Computed values

AgSbSe2 (P4/mmm)
functional: PBE
volume: 24.0 Å³ per atom

Mg3Al2O6 (R3m), at 12 GPa
functional: PBEsol
lattice constant a: 3.082 Å
lattice constant c: 39.51 Å
density: 3.417 g/cm³
mean distance to the nearest neighbour: 1.879 Å
shortest distance from Mg to its first shell of neighbours: 1.885 Å
longest distance from Mg to its first shell of neighbours: 1.923 Å

cobalt germanide CoGe2 (P-3m1, #164)
functional: PET-OMat-S (machine-learned potential)
volume: 15.0 Å³ per atom

Pt4S7Te (R3m)
functional: MACE-MPA-0 (machine-learned potential)
remark: without LO-TO splitting
top optical phonon: 329 cm⁻¹